Simulation summary

| Compound | Space group | Theory | Mean distance from Zr to its 8 nearest neighbours [Å] |
|---|---|---|---|
| intermetallic HfZr2Fe6Al3 | Immm | PBEsol | 2.586 |